r²SCAN+rVV10 predicts that C30H24CoN4O14 [P-1, triclinic] has a mean Bader basin volume (N) of 9.3 Å³, a mean Bader basin volume (H) of 4.5 Å³, a mean Bader basin volume (Co) of 9.0 Å³, a mean Bader basin volume (C) of 9.4 Å³ and a mean Bader basin volume (O) of 16.3 Å³.
DFT (r2SCAN) predicts that HgCo(SeCN)4 [I-4, tetragonal] has a mean Bader basin volume (Hg) of 25.8 Å³, a mean Bader basin volume (Co) of 11.7 Å³, a mean Bader basin volume (C) of 12.0 Å³, a mean Bader basin volume (N) of 20.7 Å³ and a mean Bader basin volume (Se) of 34.7 Å³.